Ni₃RhLa₂Si₄ (P4̄m2), neutral oxygen interstitial defect, relative to the pure elements, supercell of 30 atoms by DFT (PBEsol) => E_form -2.82 eV
AlGaIn₄Sb₆ (Pmm2), substitutional cadmium impurity at the indium site (site 2 of 4), site fraction 1/8 by r2SCAN meta-GGA (remark: doubtful) => substitutional energy -0.01 eV
AlGeTe₃, neutral vacancy on the tellurium sublattice in a sheet, relative to the pure elements, supercell of 40 atoms by DFT-LDA (remark: doubtful: it includes the strain energy of another functional's geometry) => E_form 1.07 eV
Ti₂O₃, film, in (112̄0) orientation,, thickness ≈ 8 Å by v2-sregTM => work function Φ 3.83 eV